First-principles data

| Formula | Space group | System | Method | Remark | Vacancy–solute binding energy, positive for attraction [eV] |
|---|---|---|---|---|---|
| hexagonal ZrB<sub>2</sub> (zirconium diboride) | P6/mmm, No. 191 | vacancy-assisted yttrium migration, substitutional on the Zr site, paired with V_Zr | PBEsol on r2SCAN geometries | not checked against measurements; may not be converged with the cell's size | -0.17 |
| tetragonal Ru<sub>2</sub>Al<sub>3</sub> | I4/mmm, No. 139 | vacancy-assisted gallium migration, substitutional on the Ru site, paired with V_Ru | PBEsol on r2SCAN geometries | not checked against measurements | 0.44 |
| orthorhombic Ni<sub>2</sub>Si (dinickel silicide) | Pnma, No. 62 | vacancy-assisted yttrium migration, replacing nickel, paired with a nickel vacancy, b the shortest and c the longest axis | RPBE on r2SCAN geometries | not checked against measurements; the host rearranges differently round the pair and the lone vacancy | 0.49 |
| trigonal Nb<sub>2</sub>N (diniobium nitride) | P-31m, No. 162 | vacancy-assisted hafnium migration, substitutional on the Nb site, paired with V_Nb | PBEsol on r2SCAN geometries | not checked against measurements | 0.01 |
| Ta2C | P-3m1 | Os migration by the vacancy mechanism, on Ta's site, paired with a vacancy of Ta | r2SCAN meta-GGA | not checked against measurements | 0.48 |
| IrO2 | P42/mnm | In migration by the vacancy mechanism, on Ir's site, paired with a vacancy of Ir | optB86b-vdW on r2SCAN geometries | not checked against measurements | 0.02 |
| hexagonal NbSi<sub>2</sub> (niobium disilicide) | P6<sub>2</sub>22, No. 180 | vacancy-assisted nickel migration, substitutional on the Si site, paired with V_Si | r2SCAN meta-GGA | not checked against measurements | 0.06 |
| trigonal V<sub>2</sub>N (divanadium nitride) | P-31m, No. 162 | vacancy-assisted sodium migration, on the V sublattice, in a pair with one V vacancy | optB86b-vdW on r2SCAN geometries | not checked against measurements | 0.88 |
| orthorhombic IrSi (iridium monosilicide) | Pnma, No. 62 | vacancy-assisted gold migration, replacing silicon, paired with a silicon vacancy, b the shortest and c the longest axis | RPBE on r2SCAN geometries | not checked against measurements | 0.58 |
| trigonal W<sub>2</sub>C (ditungsten carbide) | P-31m, No. 162 | vacancy-assisted rhodium migration, substitutional on the W site, paired with V_W | r2SCAN meta-GGA | not checked against measurements | 0.40 |
| orthorhombic RhSi (rhodium silicide) | Pnma, No. 62 | vacancy-assisted antimony migration, replacing silicon, paired with a silicon vacancy, b the shortest and c the longest axis | RPBE on r2SCAN geometries | not checked against measurements | 0.39 |
| hexagonal Ti<sub>5</sub>Si<sub>3</sub> (pentatitanium trisilicide) | P6<sub>3</sub>/mcm, No. 193 | vacancy-assisted iron migration, substitutional on the Ti site, paired with V_Ti | optB86b-vdW on r2SCAN geometries | not checked against measurements | 0.00 |
| MoC | P-6m2 | Mg migration by the vacancy mechanism, on Mo's site, paired with a vacancy of Mo | RPBE on r2SCAN geometries | not checked against measurements | 0.57 |
| hexagonal HfB<sub>2</sub> (hafnium diboride) | P6/mmm, No. 191 | vacancy-assisted beryllium migration, substitutional on the Hf site, paired with V_Hf | PBEsol on r2SCAN geometries | not checked against measurements; may not be converged with the cell's size | 0.07 |
| ZrSi2 | Cmcm | Pt migration by the vacancy mechanism, on Zr's site, paired with a vacancy of Zr, axes c < a < b | PBEsol on r2SCAN geometries | not checked against measurements; a lower resting form in this method isn't counted; the host rearranges differently round the pair and the lone vacancy | -0.03 |
| cubic CoSi<sub>2</sub> (cobalt disilicide) | Fm-3m, No. 225 | vacancy-assisted beryllium migration, substitutional on the Si site, paired with V_Si | RPBE on r2SCAN geometries | not checked against measurements | 0.04 |
| cubic HfC (hafnium carbide) | Fm-3m, No. 225 | vacancy-assisted manganese migration, substitutional on the C site, paired with V_C | optB86b-vdW on r2SCAN geometries | not checked against measurements | 0.28 |
| IrAl | Pm-3m | Fe migration by the vacancy mechanism, on Ir's site, paired with a vacancy of Ir | optB86b-vdW on r2SCAN geometries | not checked against measurements; may not be converged with the cell's size | -0.07 |
| cubic ZrC (zirconium carbide) | Fm-3m, No. 225 | vacancy-assisted rhodium migration, substitutional on the Zr site, paired with V_Zr | PBEsol on r2SCAN geometries | not checked against measurements | 2.81 |
| VN | P-6m2 | Mg migration by the vacancy mechanism, on V's site, paired with a vacancy of V | PBEsol on r2SCAN geometries | not checked against measurements; a structure wasn't relaxed in its final electronic state | 0.62 |
| hexagonal Ti<sub>2</sub>AlN | P6<sub>3</sub>/mmc, No. 194 | vacancy-assisted germanium migration, substitutional on the Al site, paired with V_Al | r2SCAN meta-GGA | not checked against measurements | 0.22 |
| hexagonal Ti<sub>2</sub>AlC | P6<sub>3</sub>/mmc, No. 194 | vacancy-assisted yttrium migration, substitutional on the Al site, paired with V_Al | optB86b-vdW on r2SCAN geometries | not checked against measurements | -0.02 |
| NiAl | Pm-3m | Ir migration by the vacancy mechanism, starting from Ir on Al's site and a vacancy of Al, whose lowest pair has Ir moved to Ni's site | optB86b-vdW on r2SCAN geometries | not checked against measurements; a lower, disordered structure isn't counted | 0.36 |